Computed values

We ran PBE+U on BeZn3S4 (space group P-43m) and found that its CBM effective mass is 0.22 m_0.

We ran PBEsol+D3 on KAgSb2S4 (space group C2) and found that its CBM effective mass is 0.31 m_0.

When Na3PN2O6 (space group Imm2) is calculated with DFT (PBEsol) (remark: doubtful), the CBM effective mass is 2.21 m_0.

When Sn3MgO4 (space group P-1) is calculated with LDA+U, the CBM effective mass is 0.48 m_0.

When ordered GeSn1.5Si0.5N4 (space group C2) is calculated with DFT (PBEsol), the CBM effective mass is 0.16 m_0.

When 2H-SnS2 (space group P-3m1) is calculated with PBE+D3(BJ), the CBM effective mass is 0.38 m_0.

We ran DFT (PBEsol) on InGaAlAs3 (space group Imm2) and found that its CBM effective mass is 0.04 m_0.

We ran DFT (PBEsol) on Fe2TeS3 (space group Pm) (remark: doubtful: the gap is so narrow that the bands may be inverted) and found that its CBM effective mass is 1.83 m_0.

We ran DFT (PBEsol) on PbAl2SnO6 (space group R3) and found that its CBM effective mass is 0.55 m_0.

When SnSiO4 (space group F222) is calculated with DFT (PBE), the CBM effective mass is 0.60 m_0.

When ordered Mg0.5Zn0.5SiO3 (space group R3) is calculated with DFT (PBEsol), the CBM effective mass is 0.36 m_0.

When ordered ZnGe0.5Si0.5N2 (space group Pc) is calculated with DFT (PBE), the CBM effective mass is 0.25 m_0.

When ordered Hf0.5Zr0.5STe0.25Se0.75 (space group P1) is calculated with rSCAN, the CBM effective mass is 1.11 m_0.

When a free-standing 2D crystal of ordered InTe0.25Se0.25S0.5 (space group Pm) (2 layers) is calculated with rev-vdW-DF2, the CBM effective mass is 0.17 m_0.

When a sheet of Pt4Se3STe4 is calculated with DFT (PBE), the CBM effective mass is 2.28 m_0.

We ran DFT (r2SCAN) on a free-standing 2D crystal of HfPtS2Se2 (space group Pm) (2 layers) and found that its CBM effective mass is 0.48 m_0.